First-principles data

| Crystal | System | Method | Remark | Result |
|---|---|---|---|---|
| Si(111) capped by a monolayer of H, one on each topmost Si | etch step (*Si)3SiCl + HCl(g) → (*Si)2SiCl2 + *SiH (HCl breaking the Si-Si back bond), surface unit cell of 1.15 nm² | ωB97M-V//r2SCAN+rVV10 | not checked against measurements; other bonds change too | reaction energy (from the separated reactants to the product) 0.14 eV |
| the gas-phase reaction SeH(iBu) → SeH + iBu | - | CCSD(T)//PBE0-D3(BJ) | - | bond dissociation enthalpy at 298 K 265.7 kJ/mol |